DFT results

ωB97M-V//ωB97X-D3(BJ) run on gaseous CoF, name: cobalt monofluoride (remark: not checked against measurements; a ground state's spin is unsure; spin-contaminated) finished: ionisation energy (vertical) = 8.77 eV, adiabatic ionisation energy = 8.71 eV, vertical EA = 1.35 eV, adiabatic electron affinity EA_ad = 1.41 eV
r²SCAN-D4//ωB97X-D3(BJ) run on gaseous SiF3(OEt), name: ethoxytrifluorosilane (remark: not checked against measurements) finished: ionisation energy (vertical) = 11.26 eV, adiabatic ionisation energy = 10.44 eV
r²SCAN-D4//ωB97X-D3(BJ) run on gaseous Si(NEtMe)(OMe)3, name: (ethylmethylamino)trimethoxysilane (remark: not checked against measurements) finished: ionisation energy (vertical) = 7.96 eV, adiabatic ionisation energy = 7.31 eV
ωB97M-V//ωB97X-D3(BJ) run on gaseous SiH2(NHMe2), name: (dimethylamine)dihydridosilicon (remark: not checked against measurements) finished: ionisation energy (vertical) = 7.39 eV, adiabatic ionisation energy = 6.80 eV